First-principles data

formula  space group  functional  result
Ca2WO5  C2  HSE06 hybrid DFT  calculated smallest direct band-gap energy E_g,dir 5.26 eV; calculated energy gap including spin-orbit interaction 5.00 eV; calculated minimum direct band gap with spin-orbit coupling 5.16 eV
wurtzite-stannite Cu2CdSiSe4  -  HSE06 hybrid DFT  calculated smallest direct band-gap energy E_g,dir 1.57 eV; calculated energy gap including spin-orbit interaction 1.55 eV